Relaxed structures from a DFT study of interstitial Ti at the 90° Shockley partial in Ge (Fd-3m)

They can include metastable forms and reference structures, such as a clean host or a free molecule. Learned potentials proposed many of the starting structures, and made any amorphous part.

The defect in the dipole's cell (Ge576Ti, charge +2, net moment 2 μB), relaxed in r2SCAN:
577
Lattice="19.6782 -19.7375 0.0104 21.9969 19.7375 -0.0297 0 0 16.0607" pbc="T T T"
Ge 20.508 -16.856 0.015
Ge 22.788 -16.018 0.013
Ge 15.741 -13.564 0.012
Ge 22.696 -13.561 0.01
Ge 18.059 -12.738 0.014
Ge 24.975 -12.695 0.007
Ge 11.016 -10.281 0.016
Ge 18.021 -10.272 0.01
Ge 24.948 -10.254 0.004
Ge 20.344 -9.458 0.008
Ge 20.365 -6.998 0.009
Ge 27.273 -6.998 -0.005
Ge 15.73 -6.162 0.002
Ge 22.693 -6.188 0.005
Ge 29.579 -6.2 0.016
Ge 8.613 -6.14 0.009
Ge 29.623 -3.755 0.025
Ge 8.527 -3.664 -0.002
Ge 15.821 -3.693 0.003
Ge 22.768 -3.726 0.007
Ge 25.129 -2.999 0.002
Ge 3.83 -2.875 0.02
Ge 18.192 -2.889 0.002
Ge 18.485 -0.436 0.01
Ge 1.13 0.415 0.031
Ge 20.813 0.409 -0.012
Ge 35.54 2.817 0.001
Ge 7.672 2.918 -0.005
Ge 21.097 2.859 0
Ge 14.35 3.02 0.016
Ge 23.42 3.74 -0.001
Ge 37.84 3.709 -0.005
Ge 16.652 3.768 0.003
Ge 30.672 6.134 0.016
Ge 16.715 6.203 0.006
Ge 23.608 6.198 -0.002
Ge 19.018 7.013 -0.002
Ge 25.951 6.995 0.001
Ge 33.029 6.953 -0.01
Ge 12.159 9.458 -0.014
Ge 19.044 9.46 0.001
Ge 25.983 9.463 -0.002
Ge 14.457 10.255 0.022
Ge 21.347 10.288 -0.008
Ge 28.319 10.268 0.009
Ge 21.315 12.744 -0.01
Ge 28.291 12.747 -0.005
Ge 16.722 13.507 -0.016
Ge 23.62 13.568 -0.012
Ge 23.524 16.028 -0.013
Ge 18.899 16.834 -0.016
Ge 3.495 -0.412 0.082
Ge 7.948 0.45 0.072
Ge 30.786 3.64 0.053
Ge 14.435 12.687 0.056
Ge 31.931 -2.988 0.15
Ge 13.917 0.643 0.275
Ge 32.498 -0.649 0.678
Ge 11.598 0.65 1.305
Ge 34.805 -0.632 1.723
Ge 11.039 3.003 1.841
Ge 12.198 -6.082 1.944
Ge 12.228 -3.577 1.876
Ge 8.716 7.066 1.937
Ge 17.054 -16.855 2.022
Ge 19.346 -16.015 2.024
Ge 19.238 -13.558 2.019
Ge 26.125 -13.527 1.999
Ge 14.518 -12.791 2.019
Ge 21.54 -12.734 2.015
Ge 14.505 -10.296 2.012
Ge 21.503 -10.278 2.013
Ge 28.378 -10.25 1.983
Ge 16.843 -9.466 2.02
Ge 30.691 -9.496 2.002
Ge 9.845 -9.432 2.027
Ge 23.807 -9.446 2.013
Ge 30.686 -7.078 2.009
Ge 16.869 -6.987 2.023
Ge 23.832 -6.995 2.015
Ge 9.843 -6.922 2.013
Ge 19.214 -6.18 2.019
Ge 26.146 -6.188 2.008
Ge 5.034 -3.684 2.034
Ge 19.307 -3.714 2.023
Ge 26.253 -3.734 2.035
Ge 35.227 -3.021 2.009
Ge 21.656 -2.897 2.017
Ge 28.56 -2.918 2.036
Ge 7.355 -2.824 2.043
Ge 14.671 -2.819 1.989
Ge 28.824 -0.451 1.962
Ge 21.898 -0.441 1.99
Ge 17.476 0.422 2.044
Ge 24.264 0.36 1.982
Ge 39.372 0.419 1.986
Ge 4.265 2.886 2.015
Ge 17.701 2.879 2.017
Ge 34.208 3.54 2.004
Ge 20.019 3.714 2.017
Ge 27.11 3.672 1.988
Ge 6.509 3.769 1.98
Ge 13.268 3.9 1.997
Ge 34.173 6.06 1.997
Ge 20.136 6.17 2.007
Ge 27.134 6.155 1.989
Ge 13.296 6.305 2.01
Ge 29.505 6.933 2.046
Ge 15.605 7.037 2.014
Ge 22.453 7.006 2.008
Ge 29.51 9.439 2.016
Ge 15.61 9.464 2.025
Ge 22.498 9.468 2.004
Ge 17.901 10.283 2.008
Ge 24.82 10.288 2.004
Ge 17.866 12.726 2.006
Ge 24.796 12.754 2.001
Ge 20.152 13.557 2
Ge 27.116 13.585 2.003
Ge 20.054 16.007 1.991
Ge 22.332 16.848 1.992
Ge 22.02 19.31 2.002
Ge 32.973 -6.283 2.102
Ge 15.164 -0.387 2.087
Ge 4.669 0.435 2.088
Ge 24.572 2.872 2.051
Ge 32.962 -3.859 2.161
Ge 7.083 -0.354 2.197
Ge 31.758 2.75 2.15
Ge 31.124 0.343 2.418
Ge 11.734 -0.356 3.608
Ge 35.767 0.351 3.827
Ge 11.127 -2.764 3.911
Ge 38.181 -0.439 3.935
Ge 27.664 0.38 3.93
Ge 9.885 3.855 3.862
Ge 9.872 6.278 3.922
Ge 20.516 -16.851 4.031
Ge 22.794 -16.01 4.032
Ge 15.734 -13.583 4.023
Ge 22.692 -13.561 4.024
Ge 18.054 -12.751 4.024
Ge 24.979 -12.731 4.017
Ge 11.01 -10.299 4.029
Ge 18.023 -10.285 4.022
Ge 24.939 -10.288 4.017
Ge 20.345 -9.464 4.02
Ge 27.232 -9.473 3.999
Ge 13.339 -9.427 4.01
Ge 20.373 -7.003 4.02
Ge 27.237 -7.047 4.016
Ge 13.349 -6.923 3.986
Ge 29.544 -6.309 4.011
Ge 22.693 -6.175 4.019
Ge 8.684 -6.052 4.032
Ge 15.711 -6.133 4.028
Ge 29.575 -3.902 4.029
Ge 36.339 -3.773 4.044
Ge 15.779 -3.652 4.036
Ge 22.793 -3.718 4.018
Ge 8.668 -3.531 4.024
Ge 3.8 -2.886 4.031
Ge 18.172 -2.87 4.033
Ge 25.114 -2.893 4.016
Ge 3.476 -0.422 4.037
Ge 25.356 -0.435 4.003
Ge 1.15 0.424 4.011
Ge 20.851 0.41 4.049
Ge 28.178 2.803 4.045
Ge 35.505 2.822 3.988
Ge 14.285 2.909 3.982
Ge 21.14 2.864 4.014
Ge 7.62 3.017 4.014
Ge 16.596 3.715 4.021
Ge 37.823 3.687 3.991
Ge 16.693 6.167 4.02
Ge 23.624 6.198 4.006
Ge 33.009 6.93 4.014
Ge 19.001 6.988 4.015
Ge 25.974 6.989 4.007
Ge 12.158 7.073 4.015
Ge 19.034 9.439 4.011
Ge 12.152 9.491 4.022
Ge 26.006 9.47 4.003
Ge 14.465 10.245 4.041
Ge 21.336 10.275 4.013
Ge 28.344 10.303 4.016
Ge 21.306 12.732 4.008
Ge 28.339 12.799 4.005
Ge 16.72 13.523 4.025
Ge 23.608 13.556 4.006
Ge 23.504 16.013 3.999
Ge 18.904 16.847 3.998
Ge 18.48 -0.417 4.091
Ge 14.026 0.447 4.066
Ge 23.479 3.733 4.073
Ge 30.655 6.087 4.086
Ge 14.451 12.666 4.076
Ge 31.805 -3.009 4.181
Ge 30.624 3.584 4.157
Ge 8.047 0.629 4.3
Ge 31.241 -0.658 4.723
Ge 10.355 0.641 5.342
Ge 28.916 -0.649 5.745
Ge 34.898 -0.455 5.949
Ge 39.353 0.409 5.942
Ge 10.918 2.982 5.871
Ge 17.025 -16.865 6.034
Ge 19.326 -16.028 6.037
Ge 19.227 -13.569 6.035
Ge 26.123 -13.511 6.039
Ge 14.56 -12.74 6.028
Ge 21.531 -12.745 6.033
Ge 14.529 -10.262 6.015
Ge 21.492 -10.288 6.031
Ge 28.386 -10.261 6.003
Ge 23.796 -9.463 6.023
Ge 30.683 -9.461 6.036
Ge 9.841 -9.44 6.038
Ge 16.862 -9.448 6.026
Ge 16.888 -6.98 6.023
Ge 23.815 -7.016 6.027
Ge 30.68 -7.039 6.044
Ge 9.844 -6.935 6.035
Ge 19.23 -6.172 6.026
Ge 26.119 -6.211 6.018
Ge 12.192 -6.09 6.011
Ge 26.182 -3.775 6.025
Ge 5.016 -3.708 6.028
Ge 19.334 -3.711 6.026
Ge 12.216 -3.587 5.986
Ge 28.483 -3.026 6.008
Ge 21.681 -2.881 6.026
Ge 35.174 -2.922 6.028
Ge 7.317 -2.821 6.02
Ge 21.977 -0.43 6.039
Ge 24.31 0.416 6.024
Ge 4.271 2.899 6.028
Ge 17.696 2.872 6.028
Ge 24.652 2.863 6.04
Ge 13.227 3.745 5.999
Ge 20.027 3.702 6.025
Ge 27.016 3.695 6.022
Ge 34.325 3.668 6.025
Ge 6.52 3.792 6.043
Ge 34.238 6.143 6.016
Ge 13.264 6.19 6.007
Ge 20.138 6.163 6.019
Ge 27.119 6.163 6.024
Ge 8.732 7.045 5.957
Ge 15.57 6.992 6.029
Ge 22.461 6.992 6.022
Ge 15.593 9.431 6.045
Ge 22.499 9.455 6.016
Ge 29.502 9.458 6.03
Ge 17.893 10.249 6.02
Ge 24.822 10.269 6.014
Ge 17.87 12.691 6.016
Ge 24.791 12.737 6.009
Ge 20.148 13.557 6.014
Ge 27.108 13.564 6.012
Ge 20.06 16.015 6.01
Ge 22.341 16.852 6.008
Ge 22.041 19.318 5.982
Ge 32.979 -6.268 6.088
Ge 32.958 -3.847 6.142
Ge 14.627 -2.816 6.069
Ge 6.802 -0.383 6.129
Ge 4.5 0.433 6.068
Ge 17.307 0.428 6.1
Ge 32.002 2.798 6.144
Ge 29.472 6.97 6.056
Ge 14.883 -0.348 6.205
Ge 32.62 0.386 6.433
Ge 10.226 -0.389 7.62
Ge 27.946 0.344 7.845
Ge 10.849 -2.801 7.916
Ge 36.043 0.38 7.923
Ge 9.887 3.842 7.911
Ge 20.509 -16.856 8.045
Ge 22.789 -16.018 8.044
Ge 15.74 -13.564 8.042
Ge 22.697 -13.561 8.04
Ge 18.058 -12.737 8.044
Ge 24.975 -12.695 8.037
Ge 11.012 -10.293 8.046
Ge 18.022 -10.27 8.04
Ge 24.948 -10.253 8.034
Ge 13.348 -9.453 8.024
Ge 20.344 -9.453 8.038
Ge 27.249 -9.435 8.009
Ge 13.376 -6.965 8.001
Ge 20.372 -6.991 8.039
Ge 27.27 -6.995 8.026
Ge 15.731 -6.161 8.033
Ge 22.697 -6.169 8.035
Ge 29.576 -6.193 8.047
Ge 8.613 -6.141 8.039
Ge 36.326 -3.796 8.01
Ge 8.527 -3.665 8.029
Ge 15.828 -3.692 8.034
Ge 22.801 -3.708 8.036
Ge 18.2 -2.882 8.033
Ge 25.133 -2.884 8.026
Ge 18.512 -0.43 8.04
Ge 25.524 -0.442 7.96
Ge 38.346 -0.437 7.985
Ge 20.846 0.415 8.02
Ge 28.223 2.81 7.984
Ge 35.533 2.818 8.033
Ge 7.671 2.918 8.025
Ge 21.147 2.866 8.031
Ge 14.353 3.02 8.046
Ge 23.492 3.708 8.028
Ge 37.834 3.708 8.025
Ge 16.655 3.768 8.034
Ge 30.659 6.092 8.044
Ge 16.718 6.203 8.036
Ge 23.613 6.169 8.028
Ge 9.864 6.263 7.966
Ge 33.006 6.939 8.02
Ge 12.162 7.039 8.008
Ge 19.022 7.01 8.029
Ge 25.953 6.981 8.031
Ge 25.986 9.45 8.028
Ge 12.158 9.46 8.016
Ge 19.046 9.457 8.031
Ge 21.348 10.287 8.023
Ge 28.318 10.265 8.04
Ge 21.316 12.743 8.021
Ge 28.291 12.743 8.026
Ge 16.721 13.507 8.014
Ge 23.621 13.565 8.019
Ge 23.525 16.026 8.017
Ge 18.897 16.834 8.014
Ge 29.614 -3.748 8.055
Ge 3.83 -2.876 8.051
Ge 3.495 -0.413 8.112
Ge 1.13 0.415 8.061
Ge 7.948 0.45 8.102
Ge 30.632 3.59 8.07
Ge 14.457 10.255 8.053
Ge 14.434 12.687 8.086
Ge 31.924 -2.987 8.182
Ge 13.919 0.643 8.306
Ge 32.489 -0.647 8.708
Ge 11.599 0.65 9.335
Ge 34.797 -0.632 9.752
Ge 12.229 -3.577 9.905
Ge 11.039 3.003 9.871
Ge 17.054 -16.855 10.049
Ge 19.238 -13.558 10.048
Ge 26.125 -13.527 10.029
Ge 14.512 -12.793 10.048
Ge 21.54 -12.733 10.045
Ge 14.504 -10.297 10.04
Ge 21.504 -10.276 10.042
Ge 28.378 -10.25 10.011
Ge 16.843 -9.464 10.05
Ge 30.689 -9.493 10.032
Ge 23.806 -9.443 10.043
Ge 30.684 -7.074 10.039
Ge 23.833 -6.992 10.04
Ge 9.844 -6.923 10.042
Ge 19.218 -6.175 10.047
Ge 26.142 -6.173 10.034
Ge 12.198 -6.082 9.973
Ge 26.238 -3.719 10.033
Ge 35.226 -3.02 10.038
Ge 21.669 -2.882 10.038
Ge 14.673 -2.818 10.017
Ge 28.812 -0.452 9.982
Ge 21.96 -0.428 10.017
Ge 24.331 0.399 9.961
Ge 39.371 0.419 10.015
Ge 24.676 2.847 10.001
Ge 4.265 2.886 10.045
Ge 17.709 2.879 10.046
Ge 34.184 3.534 10.029
Ge 20.03 3.709 10.034
Ge 27.062 3.655 10.013
Ge 6.509 3.769 10.01
Ge 13.268 3.9 10.026
Ge 27.138 6.135 10.023
Ge 34.168 6.055 10.021
Ge 20.142 6.166 10.037
Ge 13.296 6.305 10.04
Ge 15.605 7.037 10.043
Ge 22.46 7.003 10.028
Ge 8.716 7.066 9.967
Ge 29.512 9.433 10.044
Ge 22.499 9.465 10.033
Ge 17.902 10.282 10.038
Ge 24.822 10.283 10.032
Ge 17.866 12.726 10.036
Ge 24.797 12.75 10.031
Ge 20.152 13.557 10.03
Ge 27.116 13.583 10.032
Ge 20.054 16.007 10.021
Ge 22.332 16.847 10.022
Ge 22.019 19.309 10.031
Ge 19.346 -16.014 10.053
Ge 9.843 -9.433 10.055
Ge 16.872 -6.985 10.052
Ge 32.972 -6.284 10.131
Ge 5.034 -3.686 10.064
Ge 19.32 -3.708 10.051
Ge 28.549 -2.913 10.071
Ge 7.355 -2.825 10.073
Ge 15.169 -0.386 10.116
Ge 4.67 0.435 10.118
Ge 17.482 0.423 10.067
Ge 31.725 2.761 10.14
Ge 29.499 6.928 10.065
Ge 15.61 9.464 10.055
Ge 32.962 -3.862 10.186
Ge 7.083 -0.354 10.227
Ge 31.107 0.355 10.437
Ge 11.734 -0.356 11.637
Ge 11.127 -2.764 11.94
Ge 35.766 0.351 11.854
Ge 9.885 3.855 11.892
Ge 15.734 -13.583 12.049
Ge 24.979 -12.73 12.047
Ge 24.94 -10.287 12.045
Ge 20.344 -9.464 12.049
Ge 27.232 -9.472 12.027
Ge 13.339 -9.427 12.038
Ge 20.373 -7.003 12.048
Ge 27.237 -7.045 12.035
Ge 13.349 -6.923 12.015
Ge 29.544 -6.307 12.044
Ge 22.693 -6.175 12.046
Ge 22.793 -3.718 12.04
Ge 25.114 -2.892 12.033
Ge 25.358 -0.435 12.001
Ge 38.181 -0.44 11.964
Ge 1.15 0.424 12.04
Ge 27.665 0.384 11.959
Ge 35.505 2.822 12.002
Ge 14.285 2.909 12.01
Ge 21.14 2.863 12.044
Ge 7.62 3.017 12.044
Ge 16.596 3.715 12.045
Ge 23.477 3.731 11.955
Ge 37.823 3.687 12.017
Ge 16.693 6.167 12.05
Ge 23.625 6.196 12.035
Ge 9.872 6.278 11.951
Ge 33.01 6.93 12.039
Ge 19.001 6.988 12.04
Ge 25.976 6.988 12.026
Ge 12.158 7.073 12.044
Ge 19.034 9.439 12.041
Ge 26.007 9.469 12.035
Ge 21.336 10.274 12.04
Ge 28.345 10.302 12.041
Ge 21.306 12.732 12.038
Ge 28.339 12.798 12.035
Ge 23.608 13.556 12.034
Ge 23.504 16.013 12.029
Ge 18.905 16.847 12.027
Ge 20.516 -16.851 12.061
Ge 22.794 -16.01 12.062
Ge 22.692 -13.56 12.053
Ge 18.054 -12.751 12.053
Ge 11.011 -10.298 12.057
Ge 18.023 -10.285 12.051
Ge 8.684 -6.052 12.06
Ge 15.711 -6.133 12.057
Ge 29.575 -3.9 12.054
Ge 36.339 -3.773 12.071
Ge 15.78 -3.652 12.065
Ge 8.668 -3.531 12.054
Ge 3.8 -2.886 12.061
Ge 18.174 -2.87 12.058
Ge 3.476 -0.422 12.067
Ge 18.483 -0.417 12.116
Ge 14.026 0.447 12.092
Ge 20.858 0.408 12.054
Ge 28.18 2.807 12.055
Ge 30.656 6.088 12.106
Ge 12.153 9.491 12.051
Ge 14.465 10.245 12.071
Ge 14.451 12.666 12.105
Ge 16.72 13.523 12.054
Ge 31.808 -3.013 12.208
Ge 30.624 3.585 12.173
Ge 8.047 0.629 12.33
Ge 31.264 -0.656 12.733
Ge 10.356 0.641 13.372
Ge 28.941 -0.65 13.744
Ge 10.918 2.982 13.901
Ge 14.529 -10.261 14.043
Ge 28.386 -10.26 14.031
Ge 26.123 -6.221 14.045
Ge 12.192 -6.09 14.039
Ge 26.197 -3.783 14.026
Ge 12.215 -3.587 14.015
Ge 28.495 -3.025 14.045
Ge 21.671 -2.898 14.048
Ge 7.317 -2.821 14.05
Ge 34.905 -0.455 13.979
Ge 24.262 0.38 14.013
Ge 39.354 0.409 13.97
Ge 24.55 2.898 13.988
Ge 13.227 3.745 14.027
Ge 20.015 3.706 14.042
Ge 27.065 3.717 14.048
Ge 34.347 3.672 14.048
Ge 34.242 6.146 14.04
Ge 13.264 6.19 14.036
Ge 20.133 6.166 14.049
Ge 8.732 7.045 13.987
Ge 22.455 6.994 14.042
Ge 22.498 9.457 14.046
Ge 17.893 10.25 14.049
Ge 24.82 10.273 14.042
Ge 17.87 12.691 14.046
Ge 24.79 12.74 14.039
Ge 20.148 13.557 14.043
Ge 27.108 13.565 14.041
Ge 20.06 16.015 14.039
Ge 22.341 16.852 14.038
Ge 22.041 19.319 14.011
Ge 17.024 -16.865 14.061
Ge 19.326 -16.029 14.066
Ge 19.227 -13.569 14.064
Ge 26.123 -13.511 14.069
Ge 14.565 -12.738 14.057
Ge 21.531 -12.745 14.063
Ge 21.492 -10.288 14.06
Ge 23.796 -9.464 14.052
Ge 30.684 -9.463 14.067
Ge 9.844 -9.438 14.066
Ge 16.863 -9.45 14.056
Ge 16.885 -6.982 14.053
Ge 23.814 -7.016 14.053
Ge 30.683 -7.042 14.073
Ge 9.844 -6.933 14.064
Ge 32.981 -6.269 14.118
Ge 19.227 -6.178 14.055
Ge 5.016 -3.707 14.058
Ge 19.323 -3.718 14.054
Ge 35.177 -2.923 14.057
Ge 14.626 -2.816 14.097
Ge 21.93 -0.445 14.071
Ge 4.5 0.433 14.098
Ge 17.301 0.427 14.122
Ge 32.031 2.791 14.136
Ge 4.271 2.9 14.058
Ge 17.686 2.871 14.056
Ge 6.52 3.792 14.073
Ge 27.119 6.186 14.06
Ge 15.57 6.992 14.058
Ge 29.482 6.976 14.077
Ge 15.592 9.431 14.075
Ge 29.502 9.465 14.059
Ge 32.961 -3.848 14.169
Ge 6.802 -0.383 14.159
Ge 14.878 -0.348 14.232
Ge 32.626 0.38 14.461
Ge 10.225 -0.389 15.65
Ge 10.849 -2.8 15.947
Ge 28.048 0.359 15.856
Ge 9.887 3.842 15.942
Ge 27.25 -9.438 16.039
Ge 13.376 -6.962 16.031
Ge 36.327 -3.797 16.041
Ge 25.441 -0.56 16.001
Ge 38.351 -0.437 16.015
Ge 36.049 0.379 15.953
Ti 25.828 1.984 16.02
Ge 28.383 2.889 16.01
Ge 9.864 6.263 15.996
Ge 12.162 7.038 16.039
Ge 13.354 -9.449 16.055
